{"compound": "Al₅CoSc", "space_group": "P4/mmm, no. 123", "method": "DFT (PBEsol)", "mean atomic volume [Å³/atom]": 15.8}